DFT results

When the (100) surface of tetragonal BaWFeP2 (space group I-4m2, No. 119) (3.8 Å thick) is calculated with PBEsol+DMFT, the largest paramagnetic-state d-shell local moment at long times is 1.968 μB and the maximum short-time (τ = 0) d-shell moment is 2.322 μB.
We ran PBEsol+DMFT on trigonal Fe2Co2PtNi (space group P-3m1, No. 164) and found that its largest paramagnetic-state d-shell local moment at long times is 2.446 μB and its maximum short-time (τ = 0) d-shell moment is 2.706 μB.
We ran PBEsol+DMFT on a nanosheet of monoclinic CoI3 (space group C2/m, No. 12) (thickness 1 layer) and found that its largest paramagnetic-state d-shell local moment at long times is 0.030 μB and its maximum short-time (τ = 0) d-shell moment is 1.285 μB.
We ran PBEsol+DMFT on a nanosheet of TiCl3 and found that its largest paramagnetic-state d-shell local moment at long times is 0.943 μB and its maximum short-time (τ = 0) d-shell moment is 1.420 μB.
We ran PBEsol+DMFT on the Zn(Al) defect in monoclinic La2FeAlO6 (space group C2/m, No. 12) (1/4 substitution) (remark: not the ground state) and found that its largest paramagnetic-state d-shell local moment at long times is 4.649 μB and its maximum short-time (τ = 0) d-shell moment is 4.681 μB.
We ran PBEsol+DMFT on cubic TaRhCuGa (space group F-43m, No. 216) and found that its largest paramagnetic-state d-shell local moment at long times is 0.000 μB and its maximum short-time (τ = 0) d-shell moment is 1.223 μB.
We ran PBEsol+DMFT on trigonal Hf2Zr3CrN6 (space group P-3m1, No. 164) and found that its largest paramagnetic-state d-shell local moment at long times is 1.905 μB and its maximum short-time (τ = 0) d-shell moment is 2.425 μB.
We ran PBEsol+DMFT on trigonal Ba3ScRu2O9 (space group P-3m1, No. 164) and found that its largest paramagnetic-state d-shell local moment at long times is 1.762 μB and its maximum short-time (τ = 0) d-shell moment is 2.217 μB.
When the neutral Va(Cu) defect (next to 6 Cu and 8 Ti) in tetragonal Ti4MoCu3 (space group P4/mmm, No. 123) (periodic cell with 32 atoms) is calculated with PBEsol+DMFT, the largest paramagnetic-state d-shell local moment at long times is 0.611 μB and the maximum short-time (τ = 0) d-shell moment is 1.754 μB.
We ran PBEsol+DMFT on Mg2Hf2Ti (space group I4/mmm) and found that its largest paramagnetic-state d-shell local moment at long times is 0.048 μB and its maximum short-time (τ = 0) d-shell moment is 1.625 μB.
When Ni2InSn3 (space group P42/mcm) is calculated with PBEsol+DMFT, the largest paramagnetic-state d-shell local moment at long times is 0.040 μB, the maximum short-time (τ = 0) d-shell moment is 0.950 μB and the mass enhancement factor is 1.107.
When tetragonal Mn2FeSi (space group I4/mmm, No. 139) is calculated with PBEsol+DMFT, the largest paramagnetic-state d-shell local moment at long times is 2.391 μB and the maximum short-time (τ = 0) d-shell moment is 2.823 μB.
When the neutral Va(Ga) defect (14-fold site) in cubic ScCoGa3 (space group Pm-3m, No. 221) (periodic cell with 30 atoms) is calculated with PBEsol+DMFT, the largest paramagnetic-state d-shell local moment at long times is 0.256 μB and the maximum short-time (τ = 0) d-shell moment is 1.430 μB.
We ran PBEsol+DMFT on Ca2MnPd7P3 (space group I-4m2) and found that its largest paramagnetic-state d-shell local moment at long times is 4.123 μB and its maximum short-time (τ = 0) d-shell moment is 4.188 μB.
We ran PBEsol+DMFT on the N(O) defect (next to 1 V) in tetragonal TaV3O10 (space group P-4m2, No. 115) (doped with 5% nitrogen) and found that its largest paramagnetic-state d-shell local moment at long times is 0.466 μB and its maximum short-time (τ = 0) d-shell moment is 1.537 μB.
We ran PBEsol+DMFT on rhombohedral RuCo6 (space group R-3m, No. 166) and found that its largest paramagnetic-state d-shell local moment at long times is 0.732 μB and its maximum short-time (τ = 0) d-shell moment is 1.612 μB.
When the (100) surface of orthorhombic Ti5Te (space group Cmmm, No. 65) (8.1 Å thick) is calculated with PBEsol+DMFT, the largest paramagnetic-state d-shell local moment at long times is 0.451 μB, the maximum short-time (τ = 0) d-shell moment is 1.768 μB and the mass enhancement factor is 1.329.
When the (010) surface of orthorhombic NiAsS (space group Pca2_1, No. 29) (11.2 Å thick) is calculated with PBEsol+DMFT, the largest paramagnetic-state d-shell local moment at long times is 0.198 μB, the maximum short-time (τ = 0) d-shell moment is 1.063 μB and the mass enhancement factor is 1.349.
We ran PBEsol+DMFT on L10 VIr (space group P4/mmm) and found that its largest paramagnetic-state d-shell local moment at long times is 0.297 μB and its maximum short-time (τ = 0) d-shell moment is 1.865 μB.
When the S(O) defect (6-fold site) in tetragonal BaLaFeNbO6 (space group I-4, No. 82) (1/24 substitution) is calculated with PBEsol+DMFT, the largest paramagnetic-state d-shell local moment at long times is 3.829 μB and the maximum short-time (τ = 0) d-shell moment is 3.856 μB.
When a neutral Mn vacancy (next to 4 Al, 4 Ga and 4 Mn) in Mn3Ga2Al (space group Cmmm) (36-atom cell) is calculated with PBEsol+DMFT, the largest paramagnetic-state d-shell local moment at long times is 2.909 μB and the maximum short-time (τ = 0) d-shell moment is 3.209 μB.
When CoTeBr (space group Cm) is calculated with PBEsol+DMFT, the largest paramagnetic-state d-shell local moment at long times is 0.033 μB and the maximum short-time (τ = 0) d-shell moment is 1.359 μB.
When a neutral O vacancy (site 1 of 2) in Ca3RuO6 (space group R-3) (40-atom cell) is calculated with PBEsol+DMFT, the largest paramagnetic-state d-shell local moment at long times is 2.275 μB and the maximum short-time (τ = 0) d-shell moment is 2.612 μB.
When the neutral Va(Rb) defect (6-fold site) in glaserite-type Rb3NaRu2O8 (periodic cell with 42 atoms) is calculated with PBEsol+DMFT, the largest paramagnetic-state d-shell local moment at long times is 1.176 μB and the maximum short-time (τ = 0) d-shell moment is 1.914 μB.
We ran PBEsol+DMFT on the Ru(Pb) defect in rocksalt PbSe (space group Fm-3m, No. 225) (1/16 substitution) and found that its largest paramagnetic-state d-shell local moment at long times is 0.000 μB and its maximum short-time (τ = 0) d-shell moment is 1.148 μB.
When the neutral Ti(Zr) defect (site 2 of 2) in rhombohedral Zr2Ti2CrN5 (space group R3m, No. 160) (periodic cell with 40 atoms) is calculated with PBEsol+DMFT, the largest paramagnetic-state d-shell local moment at long times is 2.461 μB and the maximum short-time (τ = 0) d-shell moment is 2.790 μB.
When the neutral Va(V) defect (next to 1 S and 5 Se) in monoclinic Mo2V2S5Se3 (space group Pm, No. 6) (periodic cell with 24 atoms) is calculated with PBEsol+DMFT, the largest paramagnetic-state d-shell local moment at long times is 0.258 μB and the maximum short-time (τ = 0) d-shell moment is 1.827 μB.
We ran PBEsol+DMFT on monoclinic Ni2TeSe3 (space group C2/m, No. 12) and found that its largest paramagnetic-state d-shell local moment at long times is 0.098 μB, its maximum short-time (τ = 0) d-shell moment is 1.065 μB and its mass enhancement factor is 1.164.
We ran PBEsol+DMFT on trigonal Ba3Ru2NiO9 (space group P-3m1, No. 164) (remark: not the ground state) and found that its largest paramagnetic-state d-shell local moment at long times is 2.301 μB and its maximum short-time (τ = 0) d-shell moment is 2.635 μB.
We ran PBEsol+DMFT on the Ti(Hg) defect in stannite-type Cu2HgSnTe4 (1/4 substitution) and found that its largest paramagnetic-state d-shell local moment at long times is 1.622 μB and its maximum short-time (τ = 0) d-shell moment is 2.120 μB.
We ran PBEsol+DMFT on monoclinic MnBiS2Br (space group C2/m, No. 12) (remark: not the ground state) and found that its largest paramagnetic-state d-shell local moment at long times is 4.838 μB and its maximum short-time (τ = 0) d-shell moment is 4.855 μB.
When CoPdPt2Se6 (space group R-3) is calculated with PBEsol+DMFT, the largest paramagnetic-state d-shell local moment at long times is 0.159 μB, the maximum short-time (τ = 0) d-shell moment is 1.363 μB and the mass enhancement factor is 1.152.